Calculated properties

ωB97M-V/SMD//B3LYP-D4 with no outer waters predicts that [Zn(HO₂)₃(H₂O)₂]- in aqueous media (trigonal bipyramidal, singlet, ligand bound by 3 O, protonated at O ×3; ligand, in any protonation state: peroxide) has a Zn IAO atomic charge of 1.54 e, a mean q_IAO per HO₂ ligand of -0.82 e, a ⟨q_IAO⟩ of the H₂O ligands of -0.04 e and an intrinsic atomic orbital (IAO) charge of the most positive hydrogen of 0.420 e.

ωB97M-V/SMD//B3LYP-D4 with no outer waters gives the dication [Zn(NH₃)(H₂O)₅]²⁺ in water (oct., spin mult. 1) a Zn IAO atomic charge of 1.56 e, an intrinsic atomic orbital charge on the ammonia ligand of 0.12 e, a ⟨q_IAO⟩ of the H₂O ligands of 0.06 e and an intrinsic atomic orbital (IAO) charge of the most positive hydrogen of 0.433 e.

ωB97M-V/SMD//B3LYP-D4 with no outer waters gives [Zn(C₃H₂O₄)(OH)(H₂O)₃]- in aqueous media (distorted trigonal bipyramidal, singlet, ligand bound by 1 carboxyl O; ligand, in any protonation state: malonate) a Zn IAO atomic charge of 1.55 e, an intrinsic atomic orbital charge on the malonate ligand of -1.69 e, a net IAO charge on coordinated hydroxide of -0.83 e, a ⟨q_IAO⟩ of the H₂O ligands of -0.01 e and an intrinsic atomic orbital (IAO) charge of the most positive hydrogen of 0.426 e.